DFT results

monoclinic La$_{3}$B$_{2}$C$_{2}$N$_{2}$ (C2/m) / r2SCAN meta-GGA / volume 15.9 Å³ per atom
monoclinic ScTi$_{5}$N$_{6}$ (C2/m), at 4 GPa / DFT (PBEsol) / volume 9.4 Å³ per atom
NaCu3S2 (R-3m) / r2SCAN meta-GGA / volume 16.3 Å³ per atom
Nb$_{7}$Ni$_{6}$ μ phase, uniaxially strained by +1% along [1$\bar{1}$00] / DFT (PBEsol) / volume 14.1 Å³ per atom
tetragonal Ag$_{12}$NiIn$_{3}$ (P4/mmm), uniaxially strained by -1.2% along [001] / MACE-MPA-0 (machine-learned potential) / volume 18.3 Å³ per atom
tetragonal MgBeGe$_{2}$P$_{4}$ (I$\bar{4}$) / r2SCAN meta-GGA / volume 19.7 Å³ per atom
trigonal SnCd$_{2}$STe$_{2}$ (P$\bar{3}$m1) / DFT (PBEsol) / volume 25.7 Å³ per atom
orthorhombic Mg$_{3}$SSe$_{2}$ (Immm) / TPSS / volume 19.7 Å³ per atom
orthorhombic La$_{2}$Ni$_{2}$Au (Cmmm), (001) in-plane biaxial strain of -2.4% / GAM / volume 22.6 Å³ per atom
hexagonal CuSn$_{6}$Sb$_{2}$ (P$\bar{6}$2m) / SG4 / volume 25.0 Å³ per atom
rhombohedral Ta$_{2}$Mn$_{3}$Ge (R$\bar{3}$m), 120° spin configuration / AM05 / volume 13.2 Å³ per atom
orthorhombic Ti$_{2}$CrCoPt$_{2}$Al$_{2}$ (Pmmm) / PET-OMat-S (machine-learned potential) / volume 14.1 Å³ per atom